Simulation summary

a free-standing (100) film of 8 cation layers cut from tetragonal (P42/nmc) HfO2, indexed on a 3.6 × 3.6 × 5.2 Å cell, 2×1 cell, bare | r2SCAN+rVV10 (remark: not checked against measurements; the film left that phase as it relaxed, and what it became depends on the search) | average bond distance in metal layer 1 counting inward from the surface (mean of top and bottom) 2.101 angstrom | average bond distance in metal layer 2 counting inward from the surface (mean of top and bottom) 2.125 angstrom | average bond distance in metal layer 3 counting inward from the surface (mean of top and bottom) 2.107 angstrom | average bond distance in metal layer 4 counting inward from the surface (mean of top and bottom) 2.115 angstrom
bare (100) face of TiN, WF6 adsorbed on a full inhibitor layer of bis(dimethylamino)dimethylsilane (bound by SiMe2(NMe2)2 → SiC4H12N* + C2H6N*; 1.1 per nm²), less one molecule per cell,, 1.78 nm² surface unit cell | transition-state theory on rev-vdW-DF2//r2SCAN+rVV10 (remark: not checked against measurements; its electronic state is in doubt; with estimated vibrations) | Arrhenius activation energy for molecular desorption (400 °C) 3.17 eV | log10 of the rate constant for non-dissociative desorption in s⁻¹ at 250 °C -12.7 | log10 of the rate constant for non-dissociative desorption in s⁻¹ at 400 °C -5.9 | log10 of the rate constant for non-dissociative desorption in s⁻¹ at 550 °C -1.6
amorphous Si3N4 with 4.3 NH2 and 4.3 NH per nm², H2 adsorbed on a full inhibitor layer of benzenethiol (bound by PhSH + NH2* → C6H5S* + NH3; 3.4 per nm²), 1.16 nm² cell | optB88-vdW//r2SCAN+rVV10 (remark: r2SCAN+rVV10 missed its lab check on layers' densities and losses; one patch of a glass that a learned potential made; the slab has a lower form) | ΔE<sub>ads</sub> for the molecularly adsorbed state (negative = stable) -0.09 eV
aluminum nitride, O in an interstitial position, spin-1/2 defect with q = +1, phonon-electron scattering omitted, mean over crystal directions | PBEsol (partly with r2SCAN force constants) + T-matrix and Boltzmann transport (remark: the same calculation in r2SCAN missed its lab check on dopants that give free carriers; the defect's scattering is probably a little low; leaves out scattering by the defect's spin or reorientation) | κ<sub>L</sub> at 300 K with 1 × 10¹⁷ defects/cm³ 312 W/m·K | lattice thermal conductivity (LTC) with 1 × 10^18 defects/cm^3 at T = 300 K 307 W/m·K | lattice thermal conductivity κ<sub>l</sub> (300 K, 1e19 defects/cm³) 268 W/m·K | κ<sub>L</sub> at 300 K with 1 × 10²⁰ defects/cm³ 157 W/m·K | κ<sub>lat</sub>(300 K) at a defect concentration of 1×10²¹ cm⁻³ 60.4 W/m·K
gas-phase dissociative ionization e⁻ + GaHEt2 → GaHEt⁺ + C2H5 + 2 e⁻ | CCSD(T)//ωB97X-D3(BJ) (remark: not checked against measurements) | 0 K thermochemical limit for the reaction 9.39 eV
hydroxylated m-ZrO<sub>2</sub>(-111) with 4.5 bridging OH/nm², reaction O-[C5H13O2Si]* + Hf(NMe2)4 → O-Hf(NMe2)3* + [C5H13O2Si]NMe2* (Hf(NMe2)4 = tetrakis(dimethylamido)hafnium) at a full inhibitor layer of trimethoxy(propyl)silane (bound by Si(nPr)(OMe)3 + H* → SiC5H13O2* + CH4O; 2.3 per nm²), less one molecule per cell,, 1.33 nm² supercell, gas pressure 10 Pa | transition-state theory on ωB97M-V//r2SCAN+rVV10 (remark: not checked against measurements; from a constrained structure, not a true saddle; the true top may be higher; with estimated vibrations) | log10 of the rate constant from the adsorbed state in s⁻¹ at 250 °C -15.7
isolated neutral Be–Sc atom pair, lowest electronic state found, head-on collision, vs. center-of-mass energy | scalar-relativistic CCSD(T) (remark: not checked against measurements; less sure, as one determinant describes the pair poorly) | internuclear separation at closest approach for E = 1 eV 2.009 angstrom | internuclear separation at closest approach for E = 3 eV 1.705 angstrom | internuclear separation at closest approach for E = 10 eV 1.234 angstrom
amorphous In-Zn oxide (In:Zn = 1:2), O atom (bonded to 4 Zn; 3.18 Å from the defect) at an O vacancy holding two H (charge +2; as one H on metal and a hydroxyl; the missing O was bonded to 2 In and 2 Zn; nearest metals Zn at 1.9 Å, In at 2.0 Å, In at 2.3 Å, Zn at 3.0 Å and Zn at 3.5 Å) | LAK on r2SCAN geometries (remark: such values missed their lab check; a learned potential made the glass; the sign means little, as η is near 1) | C_Q (e²qQ/h) of ¹⁷O 1.82 MHz
BaZrO<sub>3</sub> in its perovskite form, (001) film at +2% biaxial strain, space group Fmmm, pseudocubic axes a ≤ b | PBEsol (remark: the same calculation in r2SCAN+rVV10 missed its lab check; its symmetry isn't settled; r2SCAN+rVV10 missed a lab check of how strain shifts anatase's soft mode) | ω<sub>soft</sub> (E ∥ a) 87 cm^-1 | wavenumber of the soft transverse optical phonon polarised along b 75 cm^-1 | soft-mode frequency (E ∥ c) 98 cm^-1 | soft-mode fraction of the ionic dielectric constant along a 0.76 | ratio of the soft-mode dielectric strength to the ionic permittivity along b 0.83 | soft-mode fraction of the ionic dielectric constant along c 0.53
gaseous PdO2, name: palladium dioxide | ωB97M-V//ωB97X-D3(BJ) (remark: a ground state's spin is unsure; spin-contaminated) | quintet–triplet electronic energy gap (E<sub>Q</sub> − E<sub>T</sub>) 0.09 eV
unimolecular decomposition of BHI(g) to BH(g) and I(g) | ωB97M-V//ωB97X-D3(BJ) (remark: not checked against measurements) | ΔE<sub>diss</sub>(0 K) 2.66 eV
boron nitride (F-43m), substitutional C on the N site, charge 0, spin 1/2, about C3v symmetry, nucleus: B with 4 N at 1.56 to 1.58 Å, 4.03 Å from the atom with the most spin, mean of 3 alike | HSE06 | C<sub>Q</sub>(¹¹B) 0.28 MHz | asymmetry parameter of the electric-field-gradient (EFG) tensor 0.23 | atomic spin population (Voronoi partitioning) 0.011 electrons | PAW-sphere s spin population of the atom 0.001 electrons | net p-electron spin within the atom's projector augmented-wave sphere 0.009 electrons